crystal	symmetry	theory	D(E) averaged from about 0.4 eV below to about 0.4 eV above E$_F$ [states/eV per atom]
ordered Zn$_{0.5}$Cd$_{0.5}$WSe$_4$	P2, No. 3	revTPSS	0.416